DFT results

When orthorhombic V₅Pt (space group Cmmm) (at the lattice parameters of V₅Ni) is calculated with DFT-PBEsol (remark: without LO-TO splitting), the top zone-centre optical mode is 329 1/cm. We ran DFT-PBEsol on tetragonal BaZn₄Si₃ (space group P4/mmm) (remark: without LO-TO splitting) and found that its top zone-centre optical mode is 366 1/cm. When cubic AuCu₄Ag (space group F4̄3m) is calculated with DFT-PBEsol (remark: without LO-TO splitting), the top zone-centre optical mode is 344 1/cm. When rhombohedral ordered In₀.₅Ga₀.₅Sb₀.₂₅As₀.₇₅ (space group R3m) is calculated with DFT-PBEsol (remark: without LO-TO splitting), the top zone-centre optical mode is 251 1/cm. When rhombohedral LaOH (space group R3̄m) (at the lattice parameters of AcOH) is calculated with r2SCAN+D3(BJ) (remark: without LO-TO splitting), the top zone-centre optical mode is 785 1/cm. When cubic ScFe (space group Pm3̄m) is calculated with hybrid DFT (HSE06) (remark: without LO-TO splitting), the top zone-centre optical mode is 191 1/cm. We ran DFT-PBEsol on Hf2InN (space group R-3m) (remark: doubtful: two programs disagree under PBEsol; without LO-TO splitting) and found that its top zone-centre optical mode is 541 1/cm. When orthorhombic Ti₅Ga (space group Cmmm) is calculated with hybrid DFT (HSE06) (remark: without LO-TO splitting), the top zone-centre optical mode is 273 1/cm.